Simulation summary

hybrid DFT (HSE06) gives a Li–S defect pair (LiAl–SN) in w-aluminium nitride (charge 0, spin 1/2, about Cs symmetry, nucleus: Al with 4 N at 1.89 to 1.90 Å, 1.89 Å from the atom with the most spin) (remark: the isotropic part lacks core polarization) an isotropic ²⁷Al hyperfine coupling a of -25.8 MHz and an axial ²⁷Al hyperfine coupling b (A∥ = a + 2b) of 0.69 MHz.
PBEsol on HSE06 geometries predicts that a substitutional vanadium impurity at the Al site in α-aluminum(III) oxide (R-3c) (charge 0, spin 1, about C3 symmetry, nucleus: Al with 6 O at 1.84 to 1.98 Å, 3.24 Å from the atom with the most spin, mean of 3 alike) (remark: the isotropic part lacks core polarization) has an isotropic ²⁷Al hyperfine coupling a of 7.34 MHz and an axial ²⁷Al hyperfine coupling b (A∥ = a + 2b) of 0.78 MHz.
hybrid DFT (HSE06) gives Al on Mg's site next to Ti on Mg's site in MgO (Fm-3m) (charge 0, spin 3/2, about C2v symmetry, nucleus: Al with 6 O at 1.91 to 1.99 Å, part of the defect, 3.0 Å from the atom with the most spin) (remark: the isotropic part lacks core polarization) an isotropic ²⁷Al hyperfine coupling a of 22.3 MHz and an axial ²⁷Al hyperfine coupling b (A∥ = a + 2b) of 0.56 MHz.